Computed values

GW (G0W0@PBE) run on Na3Cl2Br in P-6m2, No. 187 finished: computed bandgap = 6.49 eV
GGA-PBE run on Pt7Li in Fm-3m, No. 225 finished: ΔH_f = -0.25 eV/atom
vdW-DF-cx run on MoZrN2 in P-6m2, No. 187 finished: lowest zone-center optical phonon frequency (negative if imaginary) = 122.3 cm-1
DFT-LDA run on InAg3 in P-3m1, No. 164, under biaxial strain of +1.2% in the (0001) plane finished: lowest zone-center optical phonon frequency (negative if imaginary) = 54.78 cm-1